DFT results

Formula	Symmetry	Case	Theory	Remark	Highest phonon wavenumber at q = 0 (without LO–TO splitting) [cm⁻¹]
CaCl2I2Rb2	I4/mmm, no. 139	pressurized to 6 GPa	PBEsol	without LO-TO splitting	408
VInPF6	P3	-	PBEsol	without LO-TO splitting	696
Ca2Pt2Ga	Immm	on the lattice of Ca2Pt2Sn	HSE06	without LO-TO splitting	198
Ca2I2Te	R-3m, no. 166	constrained to the Sr2TeI2 lattice	optB88-vdW	without LO-TO splitting	197
S2Te2TiW	P3m1, no. 156	-	r2SCAN+D3(BJ)	without LO-TO splitting	399
W2C3	P63/mmc	-	rVV10	without LO-TO splitting	699
CaLi2InS4	I-42m	-	HSE06	without LO-TO splitting	381
O3S	P21/c, no. 14	applied [001]–[010] shear of +3%	rVV10	without LO-TO splitting	1429